Computed values

Within HSE06 on r2SCAN geometries, an Na atom dissolved interstitially in amorphous ZnSnO3 (charge: +1, configurational average over supercells) (remark: not checked against measurements; a learned potential made the glass) is found to have a migration energy barrier to a distance of 10 Å, referenced to the lowest site of 1.95 eV.